Crystal & Case & Method & Remark & ¹⁷O QCC (C_Q) [MHz] \\
\hline
amorphous phase of In-Ga-Zn-O with 4:2:3 cation stoichiometry & O atom (bonded to 2 In and 1 Zn; 2.87 Å from the defect) at an O vacancy holding one H (charge -1; as H on metal; the missing O was bonded to 2 In and 2 Zn; nearest metals In at 1.7 Å, In at 2.1 Å, Zn at 2.3 Å, Zn at 2.3 Å and In at 3.2 Å) & LAK on r2SCAN geometries & such values missed their lab check; a learned potential made the glass; metals trap two of the electrons, and in HSE06 such forms are almost never as stable as charge +1 & 5.28 \\